Sr2ZrTiO6 in P4/mcc, +3% biaxial strain in the (001) plane by rigid-ion Morse (force field) (remark: doubtful) => energy relative to the unstrained cell 20.98 meV/atom, mean in-plane stress, positive in tension 8.335 GPa
SnSb2Se2Te2 in R-3m, No. 166, (0001) biaxial strain, ε = +1.6% by r2SCAN (remark: doubtful) => energy relative to the unstrained cell 3.063 meV/atom